Calculations on the first intermediate in the aqueous cleavage of the Si-Si bond of SiH3-SiH3 (a cluster model of silicon) by F⁻ with NH4⁺ (3 further explicit waters, etchant at 1 mol/L, its parts already together, associative path; at this point: adduct) with B3LYP-D4/C-PCM yield a Si–Si distance to the leaving group of 2.347 Å, a Si–F bond distance (new bond) of 1.960 Å and a new bond–leaving group bond angle of 90 degrees.

With B3LYP-D4/C-PCM, we obtain for the second transition state in the aqueous cleavage of the Si-Si bond of SiH2(OH)-SiH(SiH3)2 (a cluster model of silicon) by HF (3 further explicit waters, etchant at 1 mol/L, associative path; at this point: Si-Si breaks) a Si–Si distance to the leaving group of 3.420 Å and an abs(ν_imag) of 54 cm^-1.

With B3LYP-D4/C-PCM, we obtain for the first intermediate in the aqueous cleavage of the Si-Si bond of Si(OH)3-SiH3 (a cluster model of silicon) by OH⁻ with N(CH3)4⁺ (3 further explicit waters, etchant at 1 mol/L, its parts already together, associative path; at this point: adduct) a Si–Si distance to the leaving group of 2.376 Å.

Calculations on the first transition state in the aqueous cleavage of the Si-Si bond of Si(GeH3)2(OH)-SiH3 (a cluster model of SiGe) by HF2⁻ (3 further explicit waters, etchant at 1 mol/L, associative path; at this point: Si-F forms and 2 H transfers) with B3LYP-D4/C-PCM yield a Si–Si distance to the leaving group of 2.350 Å, an abs(ν_imag) of 112 cm^-1, a length of the forming Si–F bond of 2.123 Å and a forming bond–leaving group bond angle of 78 degrees.

With B3LYP-D4/C-PCM, we obtain for the second transition state in the aqueous oxidation of the Si-Si bond of Si(SiH3)(NH2)(OH)-SiH3 (a cluster model of silicon with nitrogen) by peracetic acid (3 further explicit waters, etchant at 1 mol/L, multistep oxidation; at this point: 2 Si-O bonds form, Si-Si breaks and O-O breaks) a Si–Si distance to the leaving group of 2.454 Å, an abs(ν_imag) of 486 cm^-1, a length of the forming Si–O bond of 2.880 Å and a forming bond–leaving group bond angle of 98 degrees.

Calculations on the homogeneous gas-phase silylation step Si(OCH₃)₄ + Si₂H₆ → CH₃OSi(OCH₃)(SiH₃)OCH₃ + SiH₃OCH₃ with ωB97X-D3(BJ) yield a Si-Si distance (new bond in the first product) of 2.33 Å, a Si-Si Mayer bond order (new bond in the first product) of 0.94, a Hirshfeld partial charge on Si at the reaction center of the first product of 0.42 e, a length of the new silicon–oxygen bond in the second reaction product of 1.65 Å, a MBO(Si–O) for the new bond in the second product of 1.13 and a net charge on Si in the second product from Hirshfeld population analysis of 0.38 e.

Calculations on the second intermediate in the aqueous cleavage of the Si-Si bond of Si(OH)3-SiH3 (a cluster model of silicon) by F⁻ (2 further explicit waters, etchant at 1 mol/L, associative path; at this point: with the bond broken and a new group on the center) with B3LYP-D4/C-PCM yield a Si–Si distance to the leaving group of 4.086 Å, a Si–F bond distance (new bond) of 1.613 Å and a new bond–leaving group bond angle of 154 degrees.

Calculations on the first intermediate in the aqueous cleavage of the Si-Si bond of SiH2(OH)-Si(SiH3)3 (a cluster model of silicon) by HF (3 further explicit waters, etchant at 1 mol/L, associative path; at this point: adduct) with B3LYP-D4/C-PCM yield a Si–Si distance to the leaving group of 2.366 Å, a Si–F bond distance (new bond) of 1.813 Å and a new bond–leaving group bond angle of 90 degrees.

Calculations on the vapor-phase oxidative addition (OA) step Pt(CH₃)₂(CO) + Si₂H₆ → Pt(SiH₃)₂(CH₃)₂(CO) with ωB97X-D3(BJ) (remark: a species has a lower, rearranged form; the bond is only partly broken in the product) yield a distance between the formerly bonded Si atoms in the product of 2.68 Å, a Si–Si Mayer bond order in the product (cleaved bond) of 0.44, a Pt-Si distance (shorter new bond in the product) of 2.36 Å, a Pt-Si Mayer bond order (shorter new bond in the product) of 0.70, a Pt-Si distance (longer new bond in the product) of 2.37 Å and a Pt-Si Mayer bond order (longer new bond in the product) of 0.69.

Calculations on the third intermediate in the aqueous cleavage of the Si-Si bond of Si(OSiH3)3-SiH3 (a cluster model of silicon under its native oxide) by water (3 further explicit waters, in pure water, associative path; at this point: with the bond broken and a new group on the center) with B3LYP-D4/C-PCM yield a Si–Si distance to the leaving group of 4.112 Å.

With ωB97X-D3(BJ), we obtain for the gas-phase reaction Si(CH3)2(N(CH3)2)2 + SiH(OSiH3)3 → Si(CH3)2(N(CH3)2)(Si(OSiH3)3) + HN(CH3)2 (second reactant: a molecular model of a hydride; surface modeled: silica) a Si-Si distance (new bond in the first product) of 2.32 Å, a Si-Si Mayer bond order (new bond in the first product) of 0.89, a Hirshfeld partial charge on Si at the reaction center of the first product of 0.32 e, a length of the new hydrogen–nitrogen bond in the second reaction product of 1.01 Å and a MBO(H–N) for the new bond in the second product of 0.98.

Calculations on aqueous SiH2-Si on an edge of a ten-atom cage cut from silicon and capped with H, as on a (100) face (before any attack on the bond shown by the dash) with B3LYP-D4/C-PCM yield a Si–Si distance to the leaving group of 2.347 Å.